Formula  System  Theory  Remark  I_IR per cell (E ⊥ surface) [km/mol]
α-cristobalite SiO2(101) with 4.9 single silanols per nm²  band of the bend of CH bonded to two C and Hf (the 2nd highest in wavenumber of 6 such; 2 modes per cell) at the reacting site after the step O-H* + HfCp2Me2 → O-Hf(C5H5)2Me* + CH4, 1.6 nm² cell  DFT (PBEsol)  not checked against measurements; the product may have lower forms  0.5